DFT results

C$_7$H$_5$Cl$_2$NO (space group #9)
functional: r2SCAN+rVV10
electron density-of-states effective mass: 6.2 m0
conduction band effective density of states N$_c$ at 300 K: 3.8e+20 cm⁻³
energy separation to the next conduction band: 0.00 eV
effective mass of holes: 6.4 m0
hole density-of-states effective mass: 6.0 m0
effective valence band density of states (300 K): 3.7e+20 cm⁻³